HSE06 on r2SCAN+rVV10 geometries run on polar orthorhombic (Pca21) HfO2 with Nb on 6.25% of the cation sites and N on 3.12% of the anion sites, stress-free, one quasi-random Hf30Nb2O62N2 cell, uniform polarization reversal with the polar and spacer layers swapping roles finished: theoretical band gap (at the transition state) = 4.87 eV
HSE06 hybrid DFT run on NbPtSi (Pnma), r2SCAN structure, axes b < a < c finished: mean Fermi velocity = 4.02 ×10⁵ m/s
B2GP-PLYP-D3(BJ)//ωB97X-D3(BJ) run on gas-phase dissociative electron attachment e⁻ + BCl(NEt2) → BCl⁻ + NEt2 (remark: not checked against measurements) finished: thermochemical threshold energy at 0 K = 3.83 eV
DFT-LDA run on Lu-doped m-Hf₀.₅Zr₀.₅O₂ (P21/c), 12.5 cat% Lu, with 3.12% compensating O vacancies, no applied stress, one SQS realization with cell contents Hf₁₄Zr₁₄Lu₄O₆₂ (remark: not checked against measurements) finished: energy relative to the polar Pca21 phase = -23.4 meV per formula unit
r2SCAN ΔSCF on r2SCAN+rVV10 geometries run on AlN(0001) with 0.75 ML NH₂ and 0.25 ML NH₃ together capping every top Al atom, Al atom (bonded to O and 2 C, and to N of the surface) of intact adsorbed AlMe2(OiPr), adsorbed at an areal density of 1.00/nm² (remark: not checked against measurements; the slab has an unscreened polarization field) finished: core-level Al 2p3/2 binding-energy shift (relative to Al bonded to O and 2 C in gaseous AlMe2(OiPr)) = -2.72 eV, initial-state part of the Al 2p3/2 shift (relative to Al bonded to O and 2 C in gaseous AlMe2(OiPr)) = -1.46 eV, final-state (screening) part of the Al 2p3/2 shift (relative to Al bonded to O and 2 C in gaseous AlMe2(OiPr)) = -1.26 eV
transition-state theory on r2SCAN+rVV10 run on bare Ru(0001) slab, reaction C4H10O3P* + H2 → BuPO3H2 + H* at a full inhibitor layer of butylphosphonic acid (bound by BuPO3H2 → PC4H10O3* + ½ H2; 5.7 per nm²), 1.57 nm² surface unit cell, gas-phase pressure of 10 Pa (remark: this method missed its lab check on layers' densities and losses) finished: log10 of the reverse rate constant in s⁻¹ (250 °C) = 12.0, log10 of the reaction probability per collision (250 °C) = -9.2
detailed balance with unit sticking on optB88-vdW//rev-vdW-DF2 run on (CH₃)₃CNH₂* on Ir(111) (remark: the same calculation in rev-vdW-DF2 missed its lab check on binding energies) finished: log10 of the desorption rate constant in s⁻¹ (200 °C) = 1.2, log10 of the desorption rate constant in s⁻¹ (300 °C) = 4.0, log10 of the desorption rate constant in s⁻¹ (400 °C) = 6.0
r2SCAN-D4//ωB97X-D3(BJ) run on IrH⁻ formation by electron attachment to gas-phase Ir(O)H with loss of a neutral oxygen atom (remark: not checked against measurements) finished: thermochemical threshold energy at 0 K = 3.84 eV
RPBE//rev-vdW-DF2 run on an adlayer of atomic P on Co/Si-terminated CoSi2(110), 1.21 nm² cell (remark: not checked against measurements; at best metastable in rev-vdW-DF2; lies above a mixture of thinner and denser layers in rev-vdW-DF2) finished: mean formation energy per adsorbate (15.7 per nm², against PH3(g) and H2(g)) = -0.07 eV
r2SCAN+rVV10 run on a free-standing (010) film of 8 cation layers cut from monoclinic (P21/c) Hf0.5Zr0.5O2, Hf and Zr in alternate planes, bare (remark: not checked against measurements) finished: mean cation Bader charge in cation layer 1 (counted from the face with the higher vacuum level) = 2.61 e, mean cation Bader charge in cation layer 2 (counted from the face with the higher vacuum level) = 2.65 e, mean cation Bader charge in cation layer 3 (counted from the face with the higher vacuum level) = 2.66 e, mean cation Bader charge in cation layer 4 (counted from the face with the higher vacuum level) = 2.66 e, mean cation Bader charge in cation layer 5 (counted from the face with the higher vacuum level) = 2.66 e, mean cation Bader charge in cation layer 6 (counted from the face with the higher vacuum level) = 2.66 e
PBE0-D3(BJ) run on gas-phase reaction Ge(SiH3)Cl3 → Ge(SiH3)Cl2 + Cl finished: bond dissociation enthalpy at 298 K = 372.1 kJ/mol, reaction entropy at 298 K and 1 bar = 150 J/(mol K)
r2SCAN ΔSCF on r2SCAN+rVV10 geometries run on a-SiO₂ functionalized with OH at 4.1 groups/nm², Cl atom (in C3H7Cl2Si; bonded to Si; one of 2 alike) of the adsorbed product of the step O-H* + Si(nPr)Cl3 → O-Si(nPr)Cl2* + HCl, adsorbed at an areal density of 0.69/nm² (remark: its lab check passed, but had no case like this; one small patch, and a learned potential made the glass; the surface is metastable, as it has a lower form; the product may have lower forms) finished: core-level Cl 2p3/2 binding energy (from the vacuum level of the adsorbate-free surface, calibrated to one measured line) = 205.78 eV